Simulation summary

* Al2 B2 Cr3 [Cmmm, #65], spin-paired calculation: r²SCAN formation energy from the elements -0.18 eV per atom